First-principles data

| Compound | Space group | System | Functional | Remark | Result |
|---|---|---|---|---|---|
| SiO2/4H-SiC structure with polar interfaces | - | C atom (bonded to 4 Si at 1.90 to 2.03 Å; 1.2 Å from the defect's centre; 0.5 Å into the 4H-SiC from the interface at the C face (000-1) of 4H-SiC) at an O vacancy (charge 0; 0.7 Å into the amorphous SiO2 from the interface at the C face (000-1) of 4H-SiC) in a stack | HSE06 ΔSCF | atoms' shifts narrowly missed their lab check; one small model of the interface | C 1s binding energy shift with respect to the same atom without the defect -1.11 eV |
| CH3CH2OH* → CH2CH2OH* + H* on Mo(110), 1.1 C6H5CH3 per nm² precoverage | - | surface cell area 1.75 nm² | RPBE//rev-vdW-DF2 | not checked against measurements | reaction energy with each species adsorbed separately -0.15 eV |
| BN | F-43m | interstitial As, in the lowest form on its migration path | hybrid DFT (HSE06) | a rival form or path lies close; not checked against measurements | lowest diagonal component of the elastic dipole tensor in its principal axes, for charge state -1 and a Fermi level at the valence band edge (positive if it swells the crystal) 46.8 eV; elastic dipole P_mid (intermediate eigenvalue, positive for outward expansion of the crystal), charge -1, E_F = VBM 51.8 eV; highest elastic dipole principal value for the defect with charge -1, Fermi level at the top of the valence band (expansion positive) 82.8 eV |
| single W adatom on Pt(111) with both in-plane lattice constants reduced by 1.5% | - | - | transition-state theory on RPBE with r2SCAN+rVV10's prefactor | not checked against measurements | adatom hop rate per path along the easy diffusion direction at 25 °C 1.6e+08 s⁻¹; adatom hop rate per path along the easy diffusion direction at 100 °C 1.2e+09 s⁻¹; adatom hop rate per path along the easy diffusion direction at 250 °C 1.3e+10 s⁻¹; adatom hop rate per path along the easy diffusion direction at 400 °C 4.7e+10 s⁻¹ |
| a-InGaO (In:Ga = 1:5) | - | O atom (bonded to 3 Ga; 2.63 Å from the defect) at an O vacancy holding one H (charge -1; as H on metal; the missing O was bonded to 1 In and 2 Ga; nearest metals Ga at 1.8 Å, In at 2.1 Å, Ga at 2.1 Å, Ga at 3.4 Å and Ga at 3.6 Å) | LAK on r2SCAN geometries | such values missed their lab check; a learned potential made the glass; metals trap two of the electrons, and in HSE06 such forms are almost never as stable as charge +1 | ¹⁷O C_Q 4.21 MHz |
| wurtzite-phase Al0.86Sc0.14N (0001) layer between two grounded Ta-terminated TaN (111) contacts | - | t_FE = 8 cation layers, ordered alloy (minority-cation zigzag chains), B1-TaN strained to match the FE, single domain, abrupt electrode/FE interfaces | RPBE on r2SCAN+rVV10 geometries | the same calculation in r2SCAN+rVV10 missed its lab check; an electrode reconstructed; includes any change in the interface's bonding | ferroelectric modulation of the electron barrier height (polarisation away from minus towards the electrode) -0.18 eV |
| aqueous Ge–Si oxidation reaction between H2O2 and the GeH2(SiH3)–SiH3 molecular cluster model of SiGe | - | 2 extra explicit H2O, [etchant] = 1 M, multistep oxidation pathway | ωB97M-V/SMD//B3LYP-D4 | this method missed its lab check; ωB97M-V's barriers for Ge and SiGe are far above those from measured etch rates | gas-phase electronic contribution to ΔG‡ at 25 °C 133.1 kJ mol⁻¹; implicit-solvent correction to the activation free energy at 25 °C -42.6 kJ mol⁻¹; ZPE correction to the activation free energy at 25 °C -1.5 kJ mol⁻¹; thermal enthalpy component of the free energy barrier at 25 °C -2.0 kJ mol⁻¹; entropic component of the activation free energy (−TΔS, 25 °C) 52.9 kJ mol⁻¹ |
| aqueous Si(GeH3)2(OH)-GeH3 + NH2O⁻ reaction (Si–Ge cleavage, SiGe cluster model) | - | microsolvated by 3 extra waters, 1 mol/L etchant, associative route | PBE0-D3(BJ)/SMD//B3LYP-D4 | this method missed its lab check; the change with temperature is unreliable; ωB97M-V's barriers for Ge and SiGe are far above those from measured etch rates | decadic logarithm of the Eyring–Polanyi rate per bond in s⁻¹ at 80 °C with etchant at 1 mol dm⁻³ 6.0 |
| α-cristobalite SiO2(101) surface with 4.9 single silanol groups per nm² | - | O atom (in C6H15O6Si; bonded to H and O; accepting an H bond from O, donating an H bond to O) of the adsorbed product of the step O-Si(OEt)3* + O3 → O-Si(OEt)2(OCHMe-OOOH)* (earlier: Si(OEt)4 binds at O-H and loses OEt as EtOH), surface coverage 0.61 nm⁻² | HSE06 ΔSCF on r2SCAN+rVV10 geometries | not checked against measurements; the product may have lower forms; less sure, as electrons probably drifted into a level that the hole pulls down | BE(O 1s) − BE(O 1s, O bonded to O in O3 gas) -1.49 eV |
| Nb diffusion along the Σ11 (113)[1-10] symmetric tilt grain boundary in fcc Ir | - | - | DFT (PBEsol) | the same calculation in r2SCAN missed its lab check | substitutional Nb energy relative to the most stable Nb site there 0.00 eV; excess energy of the Nb_Ir–V_Ir defect complex over the most favorable Nb state there 1.46 eV |
| amorphous HfOF2 | - | reaction Hf* + 4 F* + 3 Hacac(g) → Hf vacancy + HfF(acac)3(g) + 3 HF(g) at a top Hf atom (originally bonded to 6 F), 1.39 nm² cell | rev-vdW-DF2//r2SCAN+rVV10 | r2SCAN+rVV10 missed its lab check on which materials etch; one site of one small amorphous model | overall reaction energy, normalised to the number of atoms removed 2.26 eV |
| polar orthorhombic (Pca21) HfO2 with Mg on 6.25% of the cation sites and compensating vacancies on 3.12% of the O sites | - | clamped to the polar phase's (111) plane at -2% biaxial strain, in its own lowest orientation, one quasi-random Hf30Mg2O62 cell | HSE06 on r2SCAN+rVV10 geometries | not checked against measurements | total energy difference with respect to the Pca2_1 ferroelectric film 0.0 meV per formula unit |
| hydroxylated anatase TiO2 (001) facet with 4.7 singly coordinated OH groups per nm² | - | surface Ti atom (bonded to 6 O; 1.5 Å below the adsorbate-free surface's top heavy atom) beside the adsorbed product of the step O-Ti(OMe)3* + H2O → O-Ti(OH)(OMe)2* + MeOH (earlier: Ti(OMe)4 monomer binds at O-H and loses OMe as MeOH), surface coverage 0.78 nm⁻² | HSE06 ΔSCF on r2SCAN+rVV10 geometries | its lab check passed, but had no case like this; the real surface's full reconstruction is left out; its calibration, in a metal, may not carry over; the product may have lower forms; less sure for a transition metal in a compound | Ti 2p3/2 binding energy (referenced to the vacuum level of the adsorbate-free surface, calibrated to one measured line) 463.83 eV |
| wurtzite AlN | P63mc | Mo on Al's site, charge -1, 4 unpaired electrons, no free-carrier scattering, averaged over directions | PBEsol (partly with r2SCAN force constants) + T-matrix and Boltzmann transport | the same calculation in r2SCAN missed its lab check on dopants that give free carriers; the defect's scattering is probably a little low; leaves out scattering by the defect's spin or reorientation; rough, as an atom is too loosely held to be harmonic; rough, as its distortion may be an artifact of one k-point | number density of defects degrading the 300 K lattice thermal conductivity by 10% 2.2e+18 per cm³; number density of defects degrading the 300 K lattice thermal conductivity by 50% 3.4e+19 per cm³ |
| cerium-doped In2O3 (Ia-3) containing 9.5×10²⁰ cm⁻³ of substitutional Ce_In (3.12% of that sublattice) | - | periodic supercell, dopant charge state q = 0, site next to 6 O, undoped r2SCAN cell parameters, site point group 2, SOC not included | DFT (r2SCAN) | not checked against measurements; another form is close in energy, and other methods may prefer it; dopant states pin the Fermi level, so the carrier count is an estimate | spectral weight kept by the unfolded band (conduction band, at the level that 0.5 electrons per dopant would reach) 74 %; share of the band on Ce (conduction band, at the level that 0.5 electrons per dopant would reach) 15 %; share of the band on the replaced atom before doping (conduction band, at the level that 0.5 electrons per dopant would reach) 1.8 % |
| the gas-phase oxidative addition Ru(CO)4 + H2S → RuH(SH)(CO)4 | - | - | ωB97X-D3(BJ) | - | product S-H distance for the bond that was broken 2.86 Å; Mayer bond order (MBO) of the cleaved S–H bond in the product 0.00; product Ru-S bond length (bond formed by the reaction) 2.43 Å; Mayer bond order of the product's new ruthenium–sulfur bond 0.90; product Ru-H bond length (bond formed by the reaction) 1.62 Å; Mayer bond order of the product's new ruthenium–hydrogen bond 0.84 |